{"formula": "CdAt2", "sg": "R-3m", "case": "at 2 GPa", "xc": "r2SCAN+SOC", "calculated Eg [eV]": 0.90}
{"formula": "Pb4GeS3Se2", "sg": "I4mm", "xc": "DFT-LDA", "V/N [Å³ per atom]": 24.6}